DFT results

rVV10 predicts that trigonal GeSSe [P3m1] (fixed HfSSe cell) (remark: without LO-TO splitting) has a top zone-centre optical mode of 318 cm⁻¹.
LAK gives Al8P3As4Sb [Pm] (remark: doubtful: it includes the strain energy of another functional's geometry) a ΔH$_f$ of -0.57 eV per atom.
r2SCAN predicts that cubic YGaF$_6$ [Fm$\bar{3}$m] (-1% (001) biaxial strain) has a static relative permittivity of 5.7.
HSE06+BSE predicts that rhombohedral CsRb$_2$BiF$_6$ [R3] has a binding energy of the lowest zero-momentum exciton of 1.991 eV, an E$_X$ (lowest bright state) of 4.308 eV and an index of refraction at 589 nm (excitons included) of 1.633.
PBEsol gives rhombohedral ScNaS$_2$ [R$\bar{3}$m] a ΔH$_f$ of -1.54 eV per atom.
PBEsol gives monoclinic Ca$_2$TaO$_3$ [C2/m] a maximum zone-centre vibrational frequency of the computational cell of 498.1 cm⁻¹.
r2SCAN gives SrMg2Y [Fm-3m] a mean density of states in a window of roughly ±0.2 eV centred on E$_F$ of 0.901 states/eV per atom, a mean carrier speed at the Fermi energy of 4.002 10⁵ m/s, an orientationally averaged unscreened plasma frequency of 4.035 eV and a (ρλ)_avg over directions of 13.89 10⁻¹⁶ Ω m².
rVV10 predicts that Lu2N [R-3m] has a mass density of 10.63 g/cm³, an average distance from each atom to its closest neighbor of 2.375 Å, a lattice parameter a of 3.407 Å, a lattice parameter c of 33.93 Å and an average distance from the Lu site to its 3 nearest neighbors of 2.375 Å.
LDA gives hexagonal MgCu$_5$ [P6/mmm] a mean density of states in a window of roughly ±0.2 eV centred on E$_F$ of 0.322 states/eV per atom.
PET-OMat-S (machine-learned potential) predicts that ScZr2Al6 [P6/mmm] has a volume of 18.2 Å³ per atom.
r2SCAN+rVV10 gives SnS [P63mc] (on the lattice of SnSe) a softest optical mode frequency at q = 0 (negative if unstable) of 15.39 cm⁻¹.
rVV10 predicts that trigonal Sn$_3$PtS$_6$Se$_2$ [P3m1] (+2.4% uniaxial deformation along [11$\bar{2}$0], cell otherwise fixed) has an energy relative to the unstrained structure of 4.816 meV/atom and an axial stress under uniaxial loading (tensile positive) of 2.657 GPa.